Al2BN3, atomically thin sheet / DFT-PBE / electron affinity 2.08 eV